DFT results

crystal, symmetry, system, functional, remark, result
amorphous Si3N4 with 4.3 NH2 and 4.3 NH per nm², -, "reaction [C5HF6O2]* + HfCp(NMe2)3 → NMe2* + [C5HF6O2]Hf(C5H5)(NMe2)2 (HfCp(NMe2)3 = (cyclopentadienyl)tris(dimethylamido)hafnium) at a full inhibitor layer of hexafluoroacetylacetone (enol) (bound by Hhfac + NH2* → C5HO2F6* + NH3; 1.7 per nm²), less one molecule per cell,, 1.16 nm² cell, gas at 10 Pa", transition-state theory on rev-vdW-DF2//r2SCAN+rVV10, "not checked against measurements; a higher saddle may lie on the way; from a constrained structure, not a true saddle; its edge-sharing tetrahedra may be unusually reactive; one patch of a glass that a learned potential made; other bonds change too; the slab has a lower form; with estimated vibrations", log10 of the rate constant of the reaction from the adsorbed state in s⁻¹ (250 °C) -11.3
gaseous LaBr3, -, name: lanthanum tribromide, r2SCAN-D4//ωB97X-D3(BJ), not checked against measurements, adiabatic ionization energy 9.28 eV; vertical electron affinity 1.57 eV; adiabatic electron affinity 1.70 eV; anion vertical detachment energy 1.78 eV
bare Al(111), -, "Br atom (bonded to Al of the surface) of reacted HBr (split into Br (on Al) and H (on Al)), coverage 0.91 per nm²", r2SCAN on r2SCAN+rVV10 geometries, other products may be lower, "Bader charge of Br (ground state) -0.78 e; Bader charge of Br (with the core hole, counting its charge) -0.10 e; adsorbate's gain of Bader electrons with the core hole (which overstates the charge transfer) 0.32"
bare monoclinic HfO2(-111), -, "one impact of a neutral 25 eV Ne atom, incident along the normal, aimed at a point 0.1 Å from the highest Hf atom, on a line that passes 1.69 Å from O at the top and 0.10 Å from Hf 0.9 Å below the top, slab at 0 K, depths below the host's highest atom, negative above it", r2SCAN molecular dynamics, "one trajectory, not a mean", kinetic energy of the projectile (at 27.3 fs) 15.77 eV; kinetic energy of the projectile (at 32.5 fs) 16.24 eV; kinetic energy of the projectile (at 37.7 fs) 16.27 eV
InGaZnO4, P2/m, "W on In's site next to a vacancy of Zn, with its cations ordered, in its lowest form at each charge", HSEsol, not checked against measurements, "lowest principal value of the elastic dipole (positive if it expands the crystal) (charge +1, Fermi level at the valence band top) -9.4 eV; middle principal value of the elastic dipole (positive if it expands the crystal) (charge +1, Fermi level at the valence band top) -2.8 eV; highest principal value of the elastic dipole (positive if it expands the crystal) (charge +1, Fermi level at the valence band top) -1.3 eV"
"AB-type thermal ALD of Ru on Ru(10-15) (A = Ru(Et)(Cp)(CO)2, B = HCOOH)", -, "doses: 10 Pa for 2 s then 100 Pa for 10 s, with 5 s purges", a mean-field microkinetic model on RPBE//rev-vdW-DF2 (worse than guessing on published processes), "this model missed its lab check; every site acts as a step edge in the model; the precursor already loosens a ligand as it lands; the model has no sink for the precursor's carbon, so any that stays limits growth; no growth of Ru; that may be false, as this functional puts deposition too far uphill", net Ru growth per cycle (100 °C) 0.00 atoms/nm²
SiHI* → SiH* + I* on Si-terminated TiSi(210) (b < c < a), -, -, optB88-vdW//rev-vdW-DF2, the same calculation in rev-vdW-DF2 missed its lab check; the saddle has no imaginary mode on a rigid slab, activation barrier from the adsorbed reactant 0.19 eV
the hcp Ru(0001) / 4 atomic planes of bcc Ta(110) / hcp Ru(0001) junction, -, "listed from the bottom up, matched at 11:9:11 surface cells, strained by up to 0.1%, each crystal's close-packed rows turned from the last one's by 5° then 5°", LAK + Landauer transport, the same calculation in r2SCAN missed its lab check on sharp joins of pure metals; an idealized interface, specific resistance 1.37 fΩ m²; mean electron reflection probability 69.9 %; Landauer conductance per area 0.5102 ×10¹⁵ S/m²
clean W(110), -, "C atom (bonded to H and 2 C, and to 2 W of the surface; C-C 1.48 to 1.52 Å, C-surface W 2.29 to 2.49 Å) of intact adsorbed RuCp2, at a coverage of 0.88/nm²", RPBE ΔSCF on r2SCAN+rVV10 geometries, "its lab check passed, but had no case like this; partly dissociated, with a bond stretched by over 18%", "core-level C 1s binding energy (from the Fermi level, calibrated to one measured line) 284.91 eV"
"bare CoSi2(111), ending in a Si-Co-Si trilayer", -, "surface Co atom (bonded to 7 Si, and to Cl of the adsorbate; 0.5 Å below the adsorbate-free surface's top heavy atom; one of 2 alike) beside reacted SOCl2 (split into OS (on Co and Si) and 2 × Cl (on Co and Si)), coverage 0.91 per nm²", RPBE ΔSCF on r2SCAN+rVV10 geometries, "its lab check passed, but had no case like this; its calibration, in a metal, may not carry over; other products may be lower", "core-level Co 2p3/2 binding energy (from the Fermi level, calibrated to one measured line) 778.33 eV"
bcc Mo(110) / 1 atomic plane of bcc Ta(110) / bcc Mo(110) junction, -, "stacking listed from the bottom, up to 3.1% strain, close-packed rows aligned", GGA-PBEsol, the same calculation in r2SCAN missed its lab check; an idealized interface, work of adhesion (between the Ta and the upper Mo) 6.24 J/m²
WBr2* + H* → WBr* + HBr* on Si-terminated tetragonal WSi2(112), -, -, RPBE//rev-vdW-DF2, "only an estimate, as no saddle converged", activation barrier from the separately adsorbed reactants 1.54 eV
bixbyite indium sesquioxide, Ia-3, "(Zn_In–C_O) defect complex, charge state +3, C1 symmetry", RPBE at r2SCAN's lattice, -, mean distance from C to 2 O neighbours (for the defect's C) 1.291 Å
polar orthorhombic (Pca21) Hf0.5Zr0.5O2 with C on 12.5% of the cation sites, -, "stress-free, one quasi-random Hf14Zr14C4O64 cell", HSE06 hybrid DFT, not checked against measurements, calculated band gap (counting any defect levels) 5.01 eV
Cl substituting for Al at the Σ5 (310)[001] symmetric tilt grain boundary in θ-CuAl2, -, "most stable site, one solute atom per 0.91 nm²", r2SCAN meta-GGA, -, shortest Cl-Al distance from the solute 2.43 Å; Bader charge of the Cl solute -1.07 e; Voronoi volume of the Cl solute 18.3 Å³
Y3Ir, Pnma, "r²SCAN meta-GGA geometry, axes labelled b, a, c from longest to shortest", HSE06 hybrid DFT, -, "product ρλ of resistivity and mean free path (constant mean free path, along a) 42.6 ×10⁻¹⁶ Ω m²; product ρλ of resistivity and mean free path (constant mean free path, along b) 34.0 ×10⁻¹⁶ Ω m²; product ρλ of resistivity and mean free path (constant mean free path, along c) 27.8 ×10⁻¹⁶ Ω m²; product ρλ of resistivity and mean free path (constant mean free path, from the conductivity's mean over directions) 33.8 ×10⁻¹⁶ Ω m²"
Ir, Fm-3m, "C-N pair (interstitial C and interstitial N), 108-site supercell", r2SCAN meta-GGA, not checked against measurements; may not be converged with the cell's size, "binding energy (of the most stable configuration found, positive if they attract) 0.053 eV"
cassiterite (stannic oxide), -, "Al_Sn center, charge +1, spin 1, about C1 symmetry, nucleus: Sn with 6 O at 2.06 to 2.11 Å, 3.64 Å from the atom with the most spin, mean of 2 alike", PBEsol on HSE06 geometries, not a gapped ground state in this method; the isotropic part lacks core polarization, isotropic ¹¹⁹Sn hyperfine coupling a 24.9 MHz; axial ¹¹⁹Sn hyperfine coupling b (A∥ = a + 2b) 0.30 MHz
gas-phase ion-pair formation e⁻ + nPrOH → CH2CH2OH⁺ (rearranged) + CH3⁻ + e⁻, -, parent molecule: 1-propanol, B2GP-PLYP-D3(BJ)//ωB97X-D3(BJ), not checked against measurements, thermochemical threshold energy at 0 K 10.11 eV
freestanding (010)-oriented monoclinic ZrO2 (P21/c) thin film with a thickness of 8 cation layers, -, uncovered surfaces, one-shot HSE06 on r2SCAN+rVV10 orbitals and geometries, this method missed its lab check; the k-mesh can miss a band edge, "ionisation energy (from the bulk band edge, mean of both faces) 8.81 eV"
gaseous NO3, -, name: the neutral radical of the nitrato ligand, ωB97M-V//ωB97X-D3(BJ), not checked against measurements; spin-contaminated, vertical ionization energy 13.03 eV
supported Ir_3 cluster on bare MgO(100), -, "most stable cluster geometry obtained, surface reaction not included", r2SCAN+rVV10, this method missed its lab check, binding energy per atom against isolated adatoms (positive if bound) 1.97 eV; energy to detach one atom as an isolated adatom 3.41 eV; energy per atom relative to the bulk metal 3.53 eV; binding energy per atom against free atoms (positive if bound) 4.05 eV
gas-phase dissociation SnMe3(CH2Ph) → SnMe3 + CH2Ph, -, -, B2GP-PLYP-D3(BJ)//ωB97X-D3(BJ), not checked against measurements; spin-contaminated, bond dissociation energy at 0 K 2.70 eV
Ta, Im-3m, "free-standing 1.17 nm thick (110) film, 5 atomic layers, with 6.5 N atoms/nm² adsorbed in an ordered layer on the top face", PBEsol on rescaled r2SCAN geometries, not checked against measurements, "adsorption energy per N atom (against ½ N2, negative if bound, without zero-point energy) -2.24 eV"
wurtzite GaN doped with 8.33% Lu on the cation sites, -, "(0001)-oriented film at -3% biaxial strain, single Ga44Lu4N48 special quasirandom structure", DFT-LDA, not checked against measurements, longitudinal sound speed along c at open circuit 7.72 km/s
interstitial H in amorphous Ga-Zn oxide (Ga:Zn = 1:2), -, 156-atom sample no. 4, HSE06 + transition-state theory with r2SCAN prefactors, "a learned potential made the glass; the activation energy is too high, to judge by measurements", "activation energy of the defect's diffusivity (charge +1, 100 to 400 °C) 1.30 eV; log10 of the diffusivity's Arrhenius prefactor in cm²/s (charge +1, 100 to 400 °C) -1.3"
lone Mo adatom on 1.5% biaxially compressed Cu(110), -, -, transition-state theory on PBEsol with r2SCAN+rVV10's prefactor, "not checked against measurements; the adatom is metastable, as it's lower once it enters or rearranges the surface; functionals disagree on its spin; the prefactor is assumed, and may be tenfold off", rate per path of exchange with a surface atom (25 °C) 1.8e+10 s⁻¹; rate per path of exchange with a surface atom (100 °C) 4.4e+10 s⁻¹
amorphous Ga2O3 (a-Ga2O3), -, "O atom (neighbours Ga at 1.86 Å (which has 4 O), Ga at 1.88 Å (4 O), Ga at 1.92 Å (2 O); 2.72 Å from the defect) at an O vacancy holding one H (charge 0; as H on metal; the missing O was bonded to 2 Ga; nearest metals Ga at 1.2 Å, Ga at 2.2 Å, Ga at 3.2 Å, Ga at 3.5 Å and Ga at 3.5 Å)", HSE06 on r2SCAN geometries, a learned potential made the glass; this form is never the stable one in HSE06, net s spin on the atom (in its PAW sphere) 0.006 electrons; net p spin on the atom (in its PAW sphere) 0.021 electrons
reaction ZrCl4* → ZrCl3* + Cl* on Si-terminated ZrSi2(021) (axes c < a < b), -, -, optB88-vdW//rev-vdW-DF2, "the same calculation in rev-vdW-DF2 missed its lab check; the barrier may be too low, as DFT didn't follow the whole path", activation barrier from the adsorbed reactant 0.15 eV; energy of the transition state relative to the gas-phase reactant -1.47 eV
"Sb-doped SiGe (F-43m, 7.3×10²⁰ cm⁻³, 3.12% of Ge sites substituted)", -, "atomically ordered alloy, neutral dopants on a regular lattice, r2SCAN cell of the dopant-free crystal, SOC off", TASK on r2SCAN geometries, not checked against measurements, energy of the conduction valley at L relative to the band edge (undoped host) 0.541 eV; change on doping in the energy of the conduction valley at L relative to the band edge 0.025 eV
CH2NH adsorbed on Mo(111), -, -, detailed balance with unit sticking on RPBE//rev-vdW-DF2, the same calculation in rev-vdW-DF2 missed its lab check on binding energies, log10 of the desorption rate constant in s⁻¹ (200 °C) 0.8; log10 of the desorption rate constant in s⁻¹ (300 °C) 3.7; log10 of the desorption rate constant in s⁻¹ (400 °C) 5.7
fourth transition state in the aqueous cleavage of the Si-O bond of Si(OH)2-O in the ring Si(OH)2O(Si(OH)2O)3 (a cluster model of SiO2) by HF, -, "3 further explicit waters, etchant at 1 mol/L, associative path; at this point: Si-O breaks", B3LYP-D4/C-PCM, -, Si-O distance (bond to the leaving group) 2.242 Å; magnitude of the imaginary frequency 115 cm-1